[PBEsol] CaAgGaTe3 [Cm]: V/N = 33.8 Å³ per atom
[r²SCAN] La3YBi4 [Cmmm], shear strain of +2.25% between the [100] and [001] directions (remark: without LO-TO splitting): highest-frequency Γ mode without LO–TO splitting = 149 cm^-1
[MACE-MPA-0 (machine-learned potential)] Co4PtAl5 [P4/mmm]: ΔE_f = -0.67 eV atom⁻¹
[r²SCAN] chalcopyrite AgAlSe2 [I-42d]: density = 4.938 g/cc, mean nearest-neighbour distance = 2.464 Å, a = 6.003 Å, c-axis length = 10.93 Å, average distance between Se and its 4 nearest neighbours = 2.531 Å; vs expt.: density 5.07 g/cm³ (chalcopyrite, X-ray), a = 5.968, c = 10.77 Å (chalcopyrite, 298 K)
[HSE06] V4NiGa [Cmmm]: V/N = 13.0 Å³ per atom
[r²SCAN] BiGaO3 [Cm], at 6 GPa: a = 5.185 Å, b-axis lattice constant = 5.174 Å, c-axis length = 4.569 Å, density = 8.855 g/cc, mean nearest-neighbour distance = 1.942 Å, minimum first-shell coordination distance d_min of O = 1.815 Å
[r²SCAN] ZnIn4P4Se [R3m]: harmonic average of the effective mass of holes over crystal directions = 0.213 m0
[rVV10] H2Br3 [Fdd2] (remark: doubtful: the k-mesh, or the interpolation on it, may be too coarse): mean nearest-neighbour distance = 1.888 Å, a = 2.647 Å, average Br-site bond length (2 nearest neighbors) = 2.647 Å
[optB88-vdW] Ba2NF [R-3m], +2.4% biaxial strain in the (0001) plane, other dimensions held: total energy per atom referenced to zero strain = 9.519 meV per atom, average of the two in-plane principal stresses (tension taken as positive) = 2.857 GPa
[PBEsol] Mg2CdZnTeSe3 [Pmm2]: average electronic part of the relative permittivity = 6.311, long-wavelength refractive index n_∞ averaged over polarisation directions = 2.512
[PBEsol] ordered Sr0.2Ca0.8O [C2/m] (remark: without LO-TO splitting): highest-frequency Γ mode without LO–TO splitting = 466 cm^-1
[GW (G₀W₀@HSE06)] SiC [Imm2]: calculated band-gap energy = 1.50 eV; vs expt.: SiC (phase not stated): band gap 3.26 eV
[rVV10] LuAlBr6 [C2]: effective mass of electrons = 0.53 m0
[GAM] ScCoIr2B2 [Cccm], -1% biaxial strain parallel to (010): average DOS within approximately ±0.4 eV of the Fermi level = 0.472 states/eV per atom, total energy per atom referenced to zero strain = 3.562 meV per atom, average of the two in-plane principal stresses (tension taken as positive) = -4.627 GPa
[r²SCAN] K3H2F [Immm], at 4.5 GPa: lowest q = 0 optical phonon frequency ν_opt (minus sign if imaginary) = 111.2 cm^-1, average electronic part of the relative permittivity = 2.445, long-wavelength refractive index n_∞ averaged over polarisation directions = 1.564
[LDA] Zn4S2SeTe [Pm], under uniaxial strain of -1.6% in the [100] direction: total energy per atom referenced to zero strain = 2.042 meV per atom, uniaxial normal stress (compression negative) = -1.918 GPa
[SOGGA] Sc2ZnAl [Cmmm]: average DOS within approximately ±0.4 eV of the Fermi level = 0.627 states/eV per atom
[optB88-vdW] InGaAlBAs3N [P1] (remark: doubtful): harmonic average of the effective mass of holes over crystal directions = 0.288 m0
[MACE-MPA-0 (machine-learned potential)] NbW3CN3 [Amm2]: V/N = 10.2 Å³ per atom
[PBEsol] La4Cu2O [I4/mmm] (remark: without LO-TO splitting): highest-frequency Γ mode without LO–TO splitting = 354 cm^-1
[optB88-vdW] Ti2Pt2S3Se5 [Pm], under uniaxial strain of +1.5% in the [001] direction: V/N = 21.8 Å³ per atom
[LDA] CaYAgIn [F-43m]: average DOS within approximately ±0.2 eV of the Fermi level = 0.580 states/eV per atom, mean Fermi velocity ⟨v_F⟩ = 5.087 10⁵ m/s
[AM05] C54 NbSi2 [Fddd]: calculated band-gap energy = 0.00 eV; vs expt.: NbSi2 (phase not stated): band gap 0 eV (metallic, no gap)
[PBEsol] In2GaAlAs4 [P-4m2]: V/N = 25.3 Å³ per atom